[r²SCAN] zirconium nitride (ZrN) (Fm-3m), lithium in an interstitial position: Li Bader charge = 0.79 e, Li site moment, m(Li) = 0.0 μB, V_rel = 7.5 Å³, closest Li-N contact = 1.92 Å, closest Li-Zr contact = 2.23 Å
[r²SCAN] CoSi2 (Fm-3m), Li migration by the vacancy mechanism, on Si's site, paired with a vacancy of Si: Q_Bader(Li), lowest-energy state = 0.82 e, μ(Li) in the lowest-energy state = 0.0 μB, ΔV_rel (ground state) = -5.3 Å³, shortest Li–Si interatomic distance in the most stable configuration = 2.41 Å, shortest Li–Co interatomic distance in the most stable configuration = 2.46 Å